Simulation summary

LAK run on GeSb2SeTe3 (R3m) (remark: doubtful: it includes the strain energy of another functional's geometry) finished: formation energy per atom = 0.0 eV/atom
PBEsol run on tetragonal Zr3GeO8 (I-42m, tetragonal) finished: a-axis lattice constant = 4.999 Å, cell parameter along the c axis = 10.43 Å [measured: a = 5.005, c = 10.55 Å (neutron diffraction)]
MACE-MPA-0 (machine-learned potential) run on orthorhombic Ti2IrNiSi2 (Pmn21, orthorhombic) finished: incompressibility = 179 GPa
PBEsol+U run on rhombohedral CoNiTi2O6 (R3, rhombohedral) (remark: not the ground state) finished: magnetization M = 0.5 μB per atom